DFT (PBEsol) gives v_Ge[0] (site 4 of 4) in SnSi3Ge4 (P3m1) (relative to the pure elements, supercell of 32 atoms) (remark: doubtful: it includes the strain energy of another functional's geometry) a formation energy E_f of 3.03 eV. DFT (PBE) gives v_In[0] (site 2 of 2) in InGaAlSb3 (P1) (relative to the pure elements, supercell of 24 atoms) (remark: doubtful: it includes the strain energy of another functional's geometry) a formation energy E_f of 1.38 eV. MACE-MPA-0+D3(BJ) (machine-learned potential) predicts that Se_Ga[0] (next to 1 Ga and 3 Te) in a sheet of Ga2TeSe (relative to the pure elements, supercell of 64 atoms) has a formation energy E_f of 1.82 eV. DFT (r2SCAN) predicts that a neutral Sr vacancy in Sr2ZrRuO6 (I4/m) (30-atom cell, from the pure elements) (remark: doubtful: it includes the strain energy of another functional's geometry) has a formation energy E_f of 5.84 eV. optB88-vdW gives v_S[0] (site 2 of 7) in WMo3S7Se (P3m1) (relative to the pure elements, supercell of 48 atoms) (remark: doubtful: it includes the strain energy of another functional's geometry) a formation energy E_f of 3.36 eV. PBE+D3(BJ) predicts that v_Al[0] (site 2 of 2) in InAl2BP4 (P3m1) (relative to the pure elements, supercell of 32 atoms) (remark: doubtful: it includes the strain energy of another functional's geometry) has a formation energy E_f of 3.78 eV. PW91 predicts that v_Si[0] (next to 4 Ni) in CoNi3Si8 (Pmmm) (relative to the pure elements, supercell of 24 atoms) has a formation energy E_f of 1.33 eV. r2SCAN+D3(BJ) predicts that a neutral Se vacancy (next to 1 Hf and 2 Sn) in HfSnSe2Te2 (Pm) (24-atom cell, from the pure elements) has a formation energy E_f of 1.77 eV. DFT (r2SCAN) predicts that v_Si[0] (site 1 of 2) in Si3GeO8 (Cmmm) (relative to the pure elements, supercell of 24 atoms) has a formation energy E_f of 14.99 eV. WC predicts that Mg_Li[0] in LiMg2Pt (R-3m) (32-atom supercell at +2% equibiaxial strain parallel to (111), pure elements as reservoirs) has a formation energy E_f of 0.30 eV. PET-MAD-S 1.6 (machine-learned potential) predicts that v_C[0] (site 3 of 3) in Pb2Si3C5 (C2) (relative to the pure elements, supercell of 30 atoms) has a formation energy E_f of 0.41 eV. DFT (PBE) predicts that v_C[0] (4-fold site) in Si3CGe2 (P3m1) (relative to the pure elements, supercell of 36 atoms) (remark: doubtful: a reported test of magnetic order or of stability may not show what is said of it) has a formation energy E_f of -2.02 eV.